| formula | symmetry | case | theory | result |
|---|---|---|---|---|
| BaSi2 | P6/mmm | - | DFT (PBEsol) | frequency of the lowest Γ-point optical mode (negative values denote imaginary frequencies) -84.08 cm^-1 |
| O5 Pb1 Ti2 | Pmmn | 1.5 GPa | DFT (r2SCAN) | frequency of the lowest Γ-point optical mode (negative values denote imaginary frequencies) 40.57 cm^-1; orientationally averaged electronic relative permittivity εr,∞ 5.101; mean long-wavelength refractive index 2.259 |
| MoTeS4 | P2/m | - | r2SCAN+rVV10 | frequency of the lowest Γ-point optical mode (negative values denote imaginary frequencies) 83.90 cm^-1 |
| Ge1 S5 Sc2 Sn1 | R3m | - | r2SCAN+rVV10 | frequency of the lowest Γ-point optical mode (negative values denote imaginary frequencies) 21.68 cm^-1 |
| P3 Pb1 Sb1 Sn2 Zn1 | P1 | (100) in-plane biaxial strain of +0.5% | GAM | frequency of the lowest Γ-point optical mode (negative values denote imaginary frequencies) 55.21 cm^-1 |
| Nb1 Ta4 Ti1 | F-43m | - | DFT (r2SCAN) | frequency of the lowest Γ-point optical mode (negative values denote imaginary frequencies) 46.97 cm^-1 |
| tetrachloromethane (CCl4) | I-42m | - | rVV10 | frequency of the lowest Γ-point optical mode (negative values denote imaginary frequencies) 51.83 cm^-1 |
| Ga1 Mg2 Si1 | Amm2 | uniaxially strained by -1.5% along [100] | hybrid DFT (HSE06) | frequency of the lowest Γ-point optical mode (negative values denote imaginary frequencies) 128.1 cm^-1 |
| Al2 N1 P1 | Pmc21 | 4 GPa | DFT (PBEsol) | frequency of the lowest Γ-point optical mode (negative values denote imaginary frequencies) 123.3 cm^-1; orientation-averaged phonon thermal conductivity at 300 K 51.91 W/m-K; isotropic average of the lattice thermal conductivity tensor at 300 K in the absence of isotopic disorder 51.92 W/m-K |
| Ge1 Rb2 Se4 Zn1 | I-42m | - | BEEF-vdW | frequency of the lowest Γ-point optical mode (negative values denote imaginary frequencies) 44.53 cm^-1 |
| Li1 Nb1 O6 Sc2 | R3 | ε_biax = +4.5% in the (0001) plane, all other strains zero | hybrid DFT (HSE06) | frequency of the lowest Γ-point optical mode (negative values denote imaginary frequencies) 141.3 cm^-1 |
| F8 Hf1 Th1 | I-4m2 | - | DFT (r2SCAN) | frequency of the lowest Γ-point optical mode (negative values denote imaginary frequencies) 74.00 cm^-1 |
| Ni4 Sn1 Zr1 | F-43m | - | DFT (LDA) | frequency of the lowest Γ-point optical mode (negative values denote imaginary frequencies) 31.34 cm^-1 |
| Pd1 Y1 | Cmcm | - | DFT (r2SCAN) | frequency of the lowest Γ-point optical mode (negative values denote imaginary frequencies) 91.77 cm^-1 |
| Cd4 Sc1 Zr3 | I4mm | - | hybrid DFT (HSE06) | frequency of the lowest Γ-point optical mode (negative values denote imaginary frequencies) 81.57 cm^-1 |
| Cd1 O3 Sr2 | Imm2 | (001) in-plane biaxial strain of +2.4% | hybrid DFT (HSE06) | frequency of the lowest Γ-point optical mode (negative values denote imaginary frequencies) -50.97 cm^-1 |
| Sc4Cu3 | R-3m | - | SevenNet-l3i5 (machine-learned potential) | frequency of the lowest Γ-point optical mode (negative values denote imaginary frequencies) 83.09 cm^-1 |
| O8 Pd1 Sr1 V2 | P-3 | - | DFT (PBEsol) | frequency of the lowest Γ-point optical mode (negative values denote imaginary frequencies) 41.11 cm^-1; orientationally averaged electronic relative permittivity εr,∞ 5.899; mean long-wavelength refractive index 2.429; double refraction (ne − no) -0.265 |
| Ag1 Pt2 Zn1 | Pmm2 | - | DFT (PBEsol) | frequency of the lowest Γ-point optical mode (negative values denote imaginary frequencies) 78.17 cm^-1; electron-phonon mass enhancement parameter λ 0.186; electron mean free path at 300 K 18.48 nm |
| Al2SSeTe | Cm | - | DFT (PBEsol) | frequency of the lowest Γ-point optical mode (negative values denote imaginary frequencies) 51.36 cm^-1 |
| Pb5 S2 Se3 | R-3m | - | PET-OMAD-S (machine-learned potential) | frequency of the lowest Γ-point optical mode (negative values denote imaginary frequencies) 30.84 cm^-1 |
| As1 Ta1 Y1 | I4/mmm | (001) in-plane biaxial strain of +1.5% | HSEsol | frequency of the lowest Γ-point optical mode (negative values denote imaginary frequencies) 124.0 cm^-1 |
| As1 Ga6 N2 P3 | P3m1 | (0001) in-plane biaxial strain of +2% | DFT (PBEsol) | frequency of the lowest Γ-point optical mode (negative values denote imaginary frequencies) 43.39 cm^-1 |
| magnesium boron nitride (Mg3BN3) | P4/mmm | initial space group P4/mmm | AM05 | frequency of the lowest Γ-point optical mode (negative values denote imaginary frequencies) 145.7 cm^-1 |
| As1 Hg1 I3 Zn2 | Pm | (010) in-plane biaxial strain of +0.8% | DFT (PBEsol) | frequency of the lowest Γ-point optical mode (negative values denote imaginary frequencies) 22.99 cm^-1 |
| Mg5 S1 Se4 | I4/mmm | (001) in-plane biaxial strain of -0.75% | DFT (r2SCAN) | frequency of the lowest Γ-point optical mode (negative values denote imaginary frequencies) 69.77 cm^-1; orientationally averaged electronic relative permittivity εr,∞ 5.577; mean long-wavelength refractive index 2.362; double refraction (ne − no) 0.003 |
| Au1 Sr2 | I4/mmm | - | SevenNet-l3i5 (machine-learned potential) | frequency of the lowest Γ-point optical mode (negative values denote imaginary frequencies) 54.22 cm^-1 |
| Ag1 Au1 Cs2 S4 Ti1 | C222 | 2 GPa | DFT (PBEsol) | frequency of the lowest Γ-point optical mode (negative values denote imaginary frequencies) 40.16 cm^-1; orientationally averaged electronic relative permittivity εr,∞ 6.024; mean long-wavelength refractive index 2.454 |
| zinc-blende gallium antimonide | F-43m | [001], [110] shear strain component = +1.2% | DFT (PBEsol) | frequency of the lowest Γ-point optical mode (negative values denote imaginary frequencies) 218.2 cm^-1 |
| Ge1 Si3 Ti4 Y4 | I4mm | - | PET-OMat-S (machine-learned potential) | frequency of the lowest Γ-point optical mode (negative values denote imaginary frequencies) 99.41 cm^-1 |
| Ag2 Al4 Cu1 | P4/mmm | - | DFT (PBEsol) | frequency of the lowest Γ-point optical mode (negative values denote imaginary frequencies) 66.85 cm^-1 |
| Bi2 Se6 Sr3 | R-3m | - | rVV10 | frequency of the lowest Γ-point optical mode (negative values denote imaginary frequencies) 24.02 cm^-1 |